First-principles data

scandium trialuminide in Pm-3m, cubic, lattice parameters set to RhAl3 values; DFT-PBEsol; Drude plasma energy (mean over directions): 6.195 eV; resistivity times mean free path, ρλ (mean over directions): 11.89 10⁻¹⁶ Ω m²; Poisson's ratio (Hill average): 0.217; longitudinal speed of sound in a polycrystal: 9.541 km/s; transverse speed of sound in a polycrystal: 5.733 km/s; elastic Debye temperature: 780.0 K [measured: unstrained ScAl3 (L1_2, Pm-3m): Poisson's ratio 0.22 (298 K)]